Ba8Pd3P (R-3m, no. 166), substitutional Se impurity at the P site (Se_P), 1 in 4 by BEEF-vdW => density of states within about 0.4 eV of the Fermi level 0.807 states/eV per atom